Compound, Symmetry, Method, Effective mass of electrons in the (001) plane [m0], Electron effective mass along the c axis [m0]
TmNi2SbO6, "R3, rhombohedral", r2SCAN+U, 0.40, 0.43
K3Bi3USe8, R-3m, r2SCAN+rVV10, 7.4, 22